Within DFT (PBEsol), In$_{2}$GaSbAs$_{2}$ (No. 156) is found to have an atomic volume of 28.4 Å^3/atom.
Al$_{2}$Cu (No. 164) (+0.5% uniaxial strain parallel to [1$\bar{1}$00]) was studied in DFT (PBEsol), where its mean lateral strain ε$_{lat}$ equals -0.135 %.